DFT results

Heusler MgNi2Sn
functional: DFT-r2SCAN
ratio of the two largest principal plasma energies (smaller/larger): 1
solar-weighted absorptance of a planar surface: 42 %
luminous transmittance in daylight (10 nm film): 35 %
localized surface plasmon resonance quality factor −ε1/ε2 at 633 nm: 0.00
633 nm reflectivity: 38 %
reflectance difference between polarizations at 633 nm: 0 points

Sc4Os7Ge6 [Im-3m]
functional: DFT-r2SCAN
ratio of the two largest principal plasma energies (smaller/larger): 1
solar-weighted absorptance of a planar surface: 50 %
luminous transmittance in daylight (10 nm film): 25 %
localized surface plasmon resonance quality factor −ε1/ε2 at 633 nm: 0.00
633 nm reflectivity: 49 %
reflectance difference between polarizations at 633 nm: 0 points

Sc2NiSi [Amm2]
functional: r²SCAN+rVV10
ratio of the two largest principal plasma energies (smaller/larger): 0.40
solar-weighted absorptance of a planar surface: 43 %
luminous transmittance in daylight (10 nm film): 29 %
localized surface plasmon resonance quality factor −ε1/ε2 at 633 nm: 0.15
633 nm reflectivity: 57 %
reflectance difference between polarizations at 633 nm: 2 points

MgNiIn4 [P4/mmm, No. 123]
functional: r²SCAN+rVV10
ratio of the two largest principal plasma energies (smaller/larger): 1
solar-weighted absorptance of a planar surface: 25 %
luminous transmittance in daylight (10 nm film): 19 %
localized surface plasmon resonance quality factor −ε1/ε2 at 633 nm: 0.62
633 nm reflectivity: 70 %
reflectance difference between polarizations at 633 nm: 9 points